rev-vdW-DF2 predicts that BiScSe3 (P21/m) has a density ρ of 5.96 g/cc and an E_hull (compound itself excluded from the hull) of 39 meV atom⁻¹.